Computed values

At the DFT-r2SCAN level, orthorhombic O4TiV (space group Aem2) (remark: the magnetic order is undecided) shows a magnetic moment of 0.2 μB/atom.
According to r²SCAN+U, trigonal O38TiW18 (space group P3) (temperature: 300, grain: 50) has a lattice thermal conductivity along c at 300 K by the Boltzmann equation in r2SCAN+U of 16.24 W/(m K) and a share of the lattice thermal conductivity in r2SCAN+U at 300 K that is left in grains of 50 nm of 24 %.
According to Boltzmann equation in PET-MAD, on a structure that the potential relaxed and DFT didn't, orthorhombic Ga2GeS (space group Pna2_1) (temperature: 300) has a mean lattice thermal conductivity at 300 K by the Boltzmann equation in a learned potential of 6.88 W/(m K), a lattice thermal conductivity in its best direction at 300 K by the Boltzmann equation in a learned potential of 7.74 W/(m K), a lattice thermal conductivity in its worst direction at 300 K by the Boltzmann equation in a learned potential of 6.11 W/(m K), a ratio of the best direction's lattice thermal conductivity to the worst's at 300 K by the Boltzmann equation in a learned potential of 1.27, a mean lattice thermal conductivity with one isotope of each element at 300 K by the Boltzmann equation in a learned potential of 6.96 W/(m K) and a mean width of the phonons, as a share of their frequency, at 300 K by the Boltzmann equation in a learned potential of 1.89 %.
According to PBEsol+U+V, V2WO6 (space group P42/mnm) (element: V) has a mean U by linear response of 6.42 eV, a mean V to the ligands by linear response of 1.35 eV and a d share of the valence-band top by PBEsol+U+V of 31 %.
At the DFT-r2SCAN level, monoclinic Nb2RuS6 (space group Cm) shows a bulk modulus of 38 GPa.
According to r²SCAN+U, BiCoRh2O5 (space group Cmcm) has a density of 8.89 g/cm³, an energy above competing phases of 224 meV/atom and a states at Fermi level of 0.27 per eV per atom.
Experimentally, AsGa (F-43m) has a thermal conductivity of 0.455 W/(cm K) (300 K, lattice part). According to Boltzmann equation in PBEsol, AsGa (temperature: 300) has a mean lattice thermal conductivity at 300 K by the Boltzmann equation in PBEsol of 38.06 W/(m K), a lattice thermal conductivity in its worst direction at 300 K by the Boltzmann equation in PBEsol of 38.06 W/(m K), a ratio of the best direction's lattice thermal conductivity to the worst's at 300 K by the Boltzmann equation in PBEsol of 1.00, a mean width of the phonons, as a share of their frequency, at 300 K by the Boltzmann equation in PBEsol of 0.67 % and a share of the lattice thermal conductivity that is tunnelling between modes at 300 K by the Boltzmann equation in PBEsol of 0.38 %.
According to Boltzmann equation in r²SCAN+U, tetragonal Ni2O4Zn (space group I4_1/a) (remark: without scattering by spins) has a ratio of the best direction's lattice thermal conductivity to the worst's at 300 K by the Boltzmann equation in r2SCAN+U of 1.06, a lattice thermal conductivity in its worst direction at 300 K by the Boltzmann equation in r2SCAN+U of 21.54 W/(m K) and a mean lattice thermal conductivity in r2SCAN+U at 300 K of 22.0 W/(m K).
According to Boltzmann equation in PET-OMat, on a structure that the potential relaxed and DFT didn't, tetragonal CoK10Ni4O10 (space group I4/m) (temperature: 300) has a share of the heat-carrying phonons' scattering that is by four-phonon collisions at 300 K by the Boltzmann equation in a learned potential of 18.8 %, a free path beyond which half of the heat is carried at 300 K by the Boltzmann equation in a learned potential of 7.5 nm, a lattice thermal conductivity along a at 300 K by the Boltzmann equation in a learned potential of 1.55 W/(m K), a lattice thermal conductivity along b at 300 K by the Boltzmann equation in a learned potential of 1.55 W/(m K) and a lattice thermal conductivity along c at 300 K by the Boltzmann equation in a learned potential of 2.35 W/(m K).
At the strained cells' stresses (r²SCAN) level, CuAu2NbTe4 (space group P-42m) (temperature: 600, bands: hse06, carriers: electrons, doping: 19) shows a longitudinal modulus, as AMSET was given it of 58 GPa.
According to DFT-r2SCAN, Sr4CdSi (space group P21/m) has a computed band gap of 0.0 eV.
At the DFT-HSE06 level, corundum-type Mg4Nb2O9 shows a computed least direct gap of 5.38 eV, a density of 4.41 g/cm³ and an energy above competing phases of -21 meV/atom.
According to DFT-HSE06, triclinic S3V (space group P1) has a computed least direct gap of 1.12 eV.
At the r²SCAN+rVV10 level, tetragonal GaO2Tl (space group I-42d) shows a magnetic moment of 0.0 μB/atom.
At the Kwant, on bands from HSE06 with spin-orbit coupling level, tetragonal As4BeGeSnZn (space group I-4) shows a peak forward tunnelling current of 1.5 log₁₀ of A/cm², a tunnelling resistance at zero bias of -3.4 log₁₀ of Ω cm² and a tunnelling current at a reverse bias of 0.3 V of 4 log₁₀ of A/cm².
According to DFT-HSE06, monoclinic Ba3MgS3Te2 (space group P2_1) has a computed band gap of 1.4 eV.
According to r²SCAN+rVV10, the (110) surface plane of monoclinic AsCs3Te3 (space group C2/c) has a surface energy of 0.2 J/m2.
At the r²SCAN+U level, high-pressure orthorhombic O2W (temperature: 300, grain: 50) shows a lattice thermal conductivity in its best direction at 300 K by the Boltzmann equation in r2SCAN+U of 33.01 W/(m K), a mean lattice thermal conductivity with one isotope of each element at 300 K by the Boltzmann equation in r2SCAN+U of 28.10 W/(m K), a share of the heat-carrying phonons' scattering that is by four-phonon collisions at 300 K by the Boltzmann equation in r2SCAN+U of 1.5 %, a free path beyond which half of the heat is carried at 300 K by the Boltzmann equation in r2SCAN+U of 151.7 nm, a lattice thermal conductivity along a at 300 K by the Boltzmann equation in r2SCAN+U of 33.01 W/(m K) and a lattice thermal conductivity along b at 300 K by the Boltzmann equation in r2SCAN+U of 29.30 W/(m K).
At the r²SCAN with independent particles and r²SCANh's gap, at 589 nm level, monoclinic La2O9Ti3 (space group P2_1/m) (gap: own, wavelength: 589, thickness: 500) shows a refractive index at 589 nm, if that lies below the direct gap of 2.38 and a birefringence at 589 nm, if that lies below the direct gap of 0.095.
According to DFT-r2SCAN, tetragonal K4NbO4 (space group P-42_1c) has a formation energy of -2.0 eV/atom.
According to DFT-PBEsol, the (331) surface plane of cubic AlCu2Sc (space group Fm-3m) has a surface energy of 1.7 J/m2.
At the DFT-r2SCAN level, the (20-21) surface plane of hexagonal B4W (space group P6_3/mmc) shows a work function of 5.2 eV.
According to r²SCAN+rVV10, rhombohedral AgBa4HgSbSn (space group R3m) has a volume of 36 Å³/atom.
According to Boltzmann equation in the hybrid HSE06, tetragonal MgS2Zn (space group P-4m2) (temperature: 300) has a mean lattice thermal conductivity in HSE06 at 300 K of 17.5 W/(m K), a lattice thermal conductivity in its worst direction at 300 K by the Boltzmann equation in HSE06 of 14.97 W/(m K), a ratio of the best direction's lattice thermal conductivity to the worst's at 300 K by the Boltzmann equation in HSE06 of 1.25, a mean width of the phonons, as a share of their frequency, at 300 K by the Boltzmann equation in HSE06 of 0.94 % and a share of the lattice thermal conductivity that is tunnelling between modes at 300 K by the Boltzmann equation in HSE06 of 0.52 %.